Calculated properties

pristine C54 TiSi2(001), surface Ti atom (bonded to 7 Si, and to N of the adsorbate; 0.1 Å above the adsorbate-free surface's top heavy atom) beside reacted Ti(NEtMe)4 (split into C9H24N3Ti (on Si and Ti) and C3H8N (on Ti)), adsorbed at a surface density of 0.64 × 10¹⁴ per cm² | r2SCAN on r2SCAN+rVV10 geometries (remark: the thin slab distorts; the surface is metastable, as it has a lower form; other products may be lower) | net Bader charge of the titanium atom in the ground state 1.35 e | Q_Bader of Ti (final state, incl. core-hole charge) 0.94 e
a free-standing (101) film of 8 cation layers cut from polar orthorhombic (Pca21) HfO2, polar axis c, 1×2 cell, with 1 × (OH⁻ added on the positive face and H⁺ added on the negative face) per 73 Å² cell | PBEsol on r2SCAN+rVV10 geometries (remark: not checked against measurements; includes the effect of the field from its faces' net charge; the bare film is only metastable) | H2O adsorption energy per pair of charges placed on the faces, relative to the clean slab (negative if exothermic) -3.637 eV
wurtzite GaN [P63mc], Cd on Ga's site next to interstitial Ga, charge +2, atom: N with 3 Ga at 1.88 to 1.96 Å and 1 Cd at 2.05 Å, 2.1 Å from the defect | r2SCAN ΔSCF (remark: such values missed their lab check) | N 1s core-level shift (CLS) referenced to the ideal bulk crystal 0.12 eV | initial-state contribution to the N 1s core-level shift relative to the perfect crystal 0.27 eV | final-state term of the N 1s CLS (referenced to the defect-free bulk) -0.15 eV
wurtzite AlN [P63mc], complex of a Sc-on-Al substitution and a Zr-on-Al substitution (Sc_Al–Zr_Al), charge +1, atom: N with 2 Al at 1.88 to 1.89 Å, 1 Zr at 2.03 Å and 1 Sc at 2.10 Å, 2.0 Å from the defect | r²SCAN | net Bader charge on N in the ground state -2.05 e | Δq_Bader(N) relative to the pristine bulk 0.35 e
alpha-quartz SiO2 [P3221], As on Si's site next to Sn on Si's site, charge 0, spin 1/2, about C1 symmetry, nucleus: O with 1 As at 1.74 Å and 1 Sn at 1.93 Å, 1.74 Å from the atom with the most spin | HSE (remark: this charge is never the stable one) | ¹⁷O isotropic hyperfine coupling constant -11.8 MHz | anisotropic part b of the ¹⁷O hyperfine interaction (A∥ = a_iso + 2b) -5.49 MHz | ¹⁷O nuclear quadrupole coupling e²Qq/h -7.88 MHz | electric field gradient asymmetry parameter 0.57 | net unpaired spin inside the atomic Voronoi polyhedron 0.028 electrons | integrated s spin density inside the atomic PAW sphere 0.001 electrons
ordered Ga0.25Al0.75P [P-43m], Rh-on-Al substitution (Rh_Al), ordered phase of the alloy | DD-RSH-CAM | shortest Rh–P bond length, q = -1 2.36 Å | rhodium displacement from the lattice site in the -1 charge state 0.00 Å | shortest Rh–P bond length, q = -2 2.34 Å | rhodium displacement from the lattice site in the -2 charge state 0.18 Å
(2×2)-O/Ru(0001), 0.25 ML in hcp hollow sites, band of the wag of CH2 bonded to C and two Ru (mixed with the rock of CH3 bonded to C; one mode per cell) at the reacting site after the step ZnEt2 → ZnEt* + Et*, 1.0 nm² per periodic cell | rev-vdW-DF2 (remark: not checked against measurements; the product may have lower forms) | integrated IR absorption intensity per cell, polarised along the surface normal 0.0 km/mol
Hf-doped InGaZnO4 (R3m, 4% of In sites, 4.9×10²⁰ cm⁻³), Ga/Zn layer-ordered crystal, charge-neutral dopants repeated periodically, cell at the pristine-host r2SCAN lattice, dopant site 3m, spin-orbit omitted | TASK on r2SCAN geometries (remark: not checked against measurements; another form is close in energy, and other methods may prefer it) | electron–dopant scattering potential (rms matrix element × cell volume) for states 0.50 Å⁻¹ apart and 0.80 eV from the band edge 17 eV Å³
fluorinated β-Ga2O3(010), with 2.9 terminal F and 8.7 bridging F per nm², etch step *GaF2 + HCl(g) → *GaF2-Cl + H (on 1 O) (HCl splitting its H-Cl bond), at a site with one Ga that starts bonded to F at 1.75, F at 1.99, O at 1.87, O at 1.87 and O at 2.05 Å, 1.37 nm² cell | HSE06-D3(BJ)//r2SCAN+rVV10 (remark: the surface is metastable, as it has a lower form) | computed band gap of the thin slab before the reaction step, including surface states 4.51 eV | E_HOMO − E_vac of the slab before reaction -9.85 eV | slab LUMO energy vs. vacuum before the reaction step -5.34 eV | computed transition-state bandgap of the thin slab with surface states 4.47 eV | computed E_gap (thin slab, incl. surface states, products adsorbed) 3.62 eV
Ta2C [P-3m1], vacancy-mediated Cr diffusion, on the Ta sublattice, in a pair with one Ta vacancy | PBEsol on r2SCAN geometries (remark: not checked against measurements) | solute–vacancy binding energy (positive = attractive) 0.11 eV
gaseous Ru(allyl)2(CO), name: bis(allyl)(carbonyl)ruthenium | binary-encounter-Bethe (BEB) theory on G0W0 levels//ωB97X-D3(BJ) (remark: not checked against measurements) | total electron ionization cross section at 50 eV 24.9 Å² | total electron ionization cross section at 70 eV 26.2 Å² | total electron ionization cross section at 100 eV 25.5 Å² | total electron ionization cross section at 200 eV 20.3 Å² | total electron ionization cross section at 500 eV 12.0 Å² | total electron ionization cross section at 1000 eV 7.29 Å²
surface reaction SiH2Cl2(ads) → SiHCl2(ads) + H(ads) on Ni/Si-terminated NiSi(111) initially covered with PF3 at 2.6 per nm², slab cell with a surface area of 1.16 nm² | RPBE//rev-vdW-DF2 (remark: not checked against measurements) | reaction energy with each species adsorbed separately -0.99 eV
NbN [P-6m2], C migration by the interstitial mechanism, at rest C takes a site of N and pushes that atom out, at the highest saddle for diffusion in three dimensions, C next to 3 Nb and 4 N | r²SCAN | d_min(C-Nb) 1.91 Å | d_min(C-N) 1.98 Å | distance between the C atom and the closest Nb site of the perfect lattice 1.67 Å | jump length λ of the carbon atom 0.68 Å
antipolar orthorhombic (Pbca) Hf0.5Zr0.5O2 with Pr on 6.25% of the cation sites and compensating vacancies on 1.56% of the O sites, stress-free, one quasi-random Hf15Zr15Pr2O63 cell | GGA-PBEsol (remark: not checked against measurements) | relative energy (polar Pca2_1 phase = 0) -8.0 meV per formula unit
Al(N(CH3)2)3(g) + H(g) → Al(CH3NCH2)(N(CH3)2)2(g) + H2(g) | ωB97X-D3(BJ) | Δ_rS(298 K, 1 bar) 38.5 J/(mol K) | ΔZPE of reaction -10.2 kJ mol⁻¹
Pca2₁ Hf0.5Zr0.5O2 with 6.25% Sn on the cation sites, ε = +2% (biaxial), (111) film, Hf15Zr15Sn2O64 SQS supercell, uniform P reversal, oxygen moving across the cation planes via a Pbcm structure | HSE06 on r2SCAN+rVV10 geometries (remark: not checked against measurements) | ferroelectric switching barrier 204.4 meV per formula unit
sapphire (Al2O3), complex of a Ca-on-Al substitution and a N-on-O substitution (Ca_Al–N_O), charge -1, spin 1/2, about C1 symmetry, nucleus: N with 3 Al at 1.86 to 1.96 Å and 1 Ca at 2.31 Å, part of the defect and with the most spin | r2SCAN on HSE06 geometries (remark: in a test radical the isotropic part was over 25% off the all-electron value) | isotropic hyperfine parameter A_iso of ¹⁴N 45.9 MHz | axial part b of the ¹⁴N hyperfine interaction (A∥ = a_iso + 2b) 39.5 MHz
cleavage of hydrogen from surface-bound CH3N(CH2)CH2CH2N, with CH2N(CH2)CH2CH2N and H both staying adsorbed, on Ni2Al3(10-11) terminated by aluminum | r2SCAN+rVV10//rev-vdW-DF2 (remark: the same calculation in rev-vdW-DF2 missed its lab check) | activation energy from the adsorbed reactant 1.73 eV
zinc-blende boron nitride, Cu replacing B, charge 0, spin 1, about C2v symmetry, nucleus: Cu with 4 N at 1.79 to 1.82 Å, part of the defect and with the most spin | PBEsol on HSE06 geometries (remark: not checked against measurements) | ⁶³Cu quadrupole coupling constant C_Q -73.3 MHz
Pca2₁ HfO2 with 6.25% Sn on the cation sites, (001) film with ε_xx = ε_yy = 0% in the film plane, one quasirandom Hf30Sn2O64 supercell, monodomain, index 1 for the long axis, index 3 for the polarization direction relative to fluorite | DFT-LDA (remark: not checked against measurements) | C11 411 GPa | C22 414 GPa | C33 399 GPa | C23 137 GPa | C13 125 GPa | C12 165 GPa
4L MoS2 (AbA/CaC/AbA/BaB), sites labeled bottom to top, uppercase for anions and lowercase for cations | optB86b-vdW (remark: not checked against measurements; this method probably binds layers somewhat too strongly) | E_b per interface 25.25 meV Å⁻²
zinc-blende GeSi [F-43m], W on Ge's site, ordered model, charge -2, no free-carrier scattering | HSE06 (partly with r2SCAN force constants) + T-matrix and Boltzmann transport (remark: the same calculation in r2SCAN missed its lab check on dopants that give free carriers; from a small supercell, whose images affect the defect strongly; the real, disordered material conducts heat much less well) | defect concentration n_d that lowers κ_L by 10% at room temperature 1.8e+18 cm⁻³ | defect concentration n_d that lowers κ_L by 50% at room temperature 3.4e+19 cm⁻³
bare (111)-oriented aluminum surface, ordered monolayer of the carboxylic acid C9H18O2 (R-COOH → RCOO* + ½ H2, R = octyl), Γ = 4.84 molecules nm⁻², 1/cell | BEEF-vdW on rev-vdW-DF2 geometries (remark: not checked against measurements) | work function of the unfunctionalized surface 4.32 eV
polar Pca2₁ HfO2 containing Gd on 6.25% of cation sites together with compensating O-site vacancies on 1.56% of O sites, ε = +3% (biaxial), (111) film, Hf30Gd2O63 SQS supercell, uniform P reversal, oxygen moving across the cation planes via a Pbcm structure | r2SCAN+rVV10 (remark: not checked against measurements) | ferroelectric switching barrier 180.3 meV per formula unit | energy of the switched state referenced to the as-built state, dopants staying on the same sites -3.2 meV per formula unit | half of the polarisation reversal 2P_s along the c-axis 74.0 μC/cm2 | spontaneous polarization along the film normal 41.6 μC/cm2
aqueous-phase scission of the germanium–oxygen bond in Ge(OH)3-OGe(OH)3 (a molecular model for GeO2) by the F⁻ ion, explicit solvation by 2 further H2O, 1 mol dm⁻³ etchant, by an associative mechanism | ωB97M-V/SMD//B3LYP-D4 (remark: this method missed its lab check) | reactant-complex free energy at 25 °C, referenced to the free reactants -11.2 kJ mol⁻¹ | first transition-state free energy referenced to the reactants at infinite separation (germanium–fluorine bond formation, 25 °C) 1.0 kJ mol⁻¹ | G_rel of the intermediate (adduct, 25 °C, separated reactants as reference) -20.1 kJ mol⁻¹ | Gibbs energy of the Ge–O cleavage transition state (TS2) at 25 °C measured from the reactants at infinite separation 37.5 kJ mol⁻¹ | Gibbs free energy of the product complex relative to the separated reactants at 25 °C -18.2 kJ mol⁻¹
SiHCl3 adsorbate on Co/Si-terminated CoSi(100) with a preadsorbed iPr-amd density of 1.3 nm⁻², 1.56 nm² cell, iPr-amd: N,N'-diisopropylacetamidinate | r2SCAN+rVV10//rev-vdW-DF2 (remark: the same calculation in rev-vdW-DF2 missed its lab check on clean surfaces; the slab's lower magnetic state isn't used) | adsorption energy, with more negative values meaning stronger binding -0.58 eV
the reaction CHC(O)CO* → CHC(C)O* + O* on Ir(100) | optB88-vdW//rev-vdW-DF2 (remark: not checked against measurements) | reaction energy with each species adsorbed separately -0.06 eV
CHCHCCHCH* → CHCHCCHC* + H* step on the (001) face of Al/Cu-terminated η2-CuAl, indexed with b < c < a | harmonic transition-state theory on RPBE//rev-vdW-DF2 | log10(k_f/s⁻¹) at 200 °C -7.0 | log10(k_f/s⁻¹) at 300 °C -3.4 | log10(k_f/s⁻¹) at 400 °C -0.9 | log10 of the reverse rate constant in s⁻¹ at 300 °C, per site at unit coverages 5.7
rhombohedral AlLaO3 [R-3c], F–vacancy pair moving on the O sublattice, path: the lowest for long-range travel, charge +1 | r²SCAN (remark: rough, as the host's stress is far from linear; a rival form or path lies close; the pair may not be bound; an unconfirmed saddle; not checked against measurements) | migration barrier at a hydrostatic volumetric strain of -1.5% 3.033 eV | migration barrier at a hydrostatic volumetric strain of +1.5% 2.777 eV | hopping barrier for (001) biaxial strain of +2% 2.736 eV
interstitial O near the interface of Al2O3 on 4H-SiC(0001), 0.4 Å into the amorphous Al2O3 from interface 2, the C face, (000-1), of 4H-SiC against Al2O3, bonded to 3 Si at charge +2, bonded to 2 Al + 1 C at charge -2, Fermi level at the VBM of 4H-SiC, against O2 molecules | r²SCAN (remark: one site in one model; includes a wider rearrangement of the stack; the defect moves or rebonds away from this site; its depth differs with its charge; not checked against measurements) | formation energy (q = +2) -4.03 eV | formation energy (q = +1) -2.43 eV
Zr_Sn-doped Zn2SnO4 (P4122) at 12.5% site fraction, 1.5×10²¹ Zr/cm³, periodically repeated neutral dopants, lattice constants fixed at the undoped r2SCAN values, no SOC | TASK on r2SCAN geometries (remark: not checked against measurements) | number of free carriers per dopant atom in the host bands 0.00
α-phase AlF3(11-20), ligand transfer F* + HI → I* + HF, which hands I to a top Al atom (originally bonded to 5 F), 1.39 nm² slab cell | ωB97M-V//r2SCAN+rVV10 (remark: r2SCAN+rVV10 missed its lab check on barriers; a more strongly bound state lies off this path) | overall activation energy with desorption included, taken as the largest climb from any state to a later one 0.95 eV